* laurite (ruthenium disulphide), at a pressure of 6 GPa: r2SCAN shear modulus (Hill average) 140.7 GPa, Young's modulus (Hill average) 345.6 GPa, elastic constant C11 479.3 GPa, elastic constant C12 78.02 GPa, elastic constant C44 110.6 GPa
* La4Ni3Ir in Pm: PET-OMat-S (machine-learned potential) shear modulus (Hill average) 10.83 GPa, Young's modulus (Hill average) 30.03 GPa, highest zone-centre vibration of the computed cell 248.4 cm⁻¹, energy of mixing from LaIr and LaNi in the R-3m structure -2.746 meV/atom, Poisson's ratio (Hill average) 0.387, longitudinal speed of sound in a polycrystal 2.899 km/s